ZB indium(III) phosphide, P-on-In antisite (P(In)), charge +1, spin 1/2, about C3v symmetry, nucleus: P with 1 P at 2.28 Å and 3 In at 2.62 to 2.66 Å, 3.98 Å from the atom with the most spin, mean of 3 alike
functional: r2SCAN on HSE06 geometries
remark: its structure isn't quite that of the measured centre; the isotropic part lacks core polarization
isotropic ³¹P hyperfine coupling a: 101 MHz
axial ³¹P hyperfine coupling b (A∥ = a + 2b): 19.7 MHz

zincblende gallium(III) phosphide in No. 216, vacancy on the P sublattice adjacent to Ga-site Cd (V(P)–Cd(Ga)), charge +1, spin 1/2, about Cs symmetry, nucleus: P with 4 Ga at 2.36 Å, 5.79 Å from the atom with the most spin, mean of 2 alike
functional: DD-PBE0 on HSE06 geometries
remark: this charge is never the stable one; the isotropic part lacks core polarization
isotropic ³¹P hyperfine coupling a: 14.6 MHz
axial ³¹P hyperfine coupling b (A∥ = a + 2b): 1.33 MHz